DFT results

1. AgZn (#166): PBEsol density of states within about 0.2 eV of the Fermi energy 0.282 states/eV per atom, Fermi velocity averaged over the Fermi surface 11.79 10⁵ m/s, Hill-averaged shear modulus GH 30.33 GPa, VRH-averaged elastic modulus E 83.41 GPa, energy relative to the CsCl-type phase 17.64 meV atom⁻¹, isotropic Poisson ratio (VRH) 0.375
2. Ta3Se5S, sheet, on the lattice of Mo3Se5S: PBE density of states within about 0.2 eV of the Fermi energy 0.858 states/eV per atom
3. InSb (P4/mmm), on the lattice of BiSb: r2SCAN+rVV10 density of states within about 0.2 eV of the Fermi energy 0.565 states/eV per atom
4. Pt3NiGeSi3 (#6), uniaxially strained by -2% along [100]: r2SCAN density of states within about 0.2 eV of the Fermi energy 0.268 states/eV per atom
5. Pt2InP (#31), uniaxially strained by +1% along [001]: LDA density of states within about 0.2 eV of the Fermi energy 0.304 states/eV per atom
6. IrNi3Ge2Si2 (#6), biaxial ε∥ = +3%, (001) plane: PW91 density of states within about 0.2 eV of the Fermi energy 0.322 states/eV per atom
7. ordered W0.5Mo0.5GeSi (#8): SCAN density of states within about 0.2 eV of the Fermi energy 0.085 states/eV per atom
8. ZrNbNi2 (#6), uniaxially strained by -2.4% along [010]: PBEsol density of states within about 0.2 eV of the Fermi energy 1.102 states/eV per atom, Fermi velocity averaged over the Fermi surface 1.999 10⁵ m/s, energy relative to the unstrained structure 3.359 meV atom⁻¹, axial stress under uniaxial loading (tensile positive) -2.790 GPa
9. TaMoSe4, two-dimensional (2D) nanosheet: rev-vdW-DF2 density of states within about 0.2 eV of the Fermi energy 0.606 states/eV per atom
10. RhAl5 (#38): PBEsol density of states within about 0.2 eV of the Fermi energy 0.405 states/eV per atom
11. ordered In1.5Ga0.5Se3 (#146): SCAN (remark: doubtful) density of states within about 0.2 eV of the Fermi energy 0.021 states/eV per atom
12. PdNiSi2 (Pmn21), -4.5% uniaxial strain along [010], other dimensions held: PBE density of states within about 0.2 eV of the Fermi energy 0.271 states/eV per atom, axial stress under uniaxial loading (tensile positive) -13.76 GPa